{"compound": "stannite-type HgCu₂GeTe₄", "method": "r2SCAN+rVV10", "ρ [g/cm^3]": 6.69, "energy relative to the most stable decomposition products [meV/atom]": 1, "atomisation energy per atom [eV per atom]": 2.99, "DOS at E_F [per eV per atom]": 0.03, "expt.": "density = 6.743 g/cm³ (tetragonal, calculated from X-ray cell)"}
{"compound": "Ta₂HfB₂", "space_group": "Immm", "method": "DFT (r2SCAN)", "ρ [g/cm^3]": 12.75, "atomisation energy per atom [eV per atom]": 7.42, "DOS at E_F [per eV per atom]": 0.447}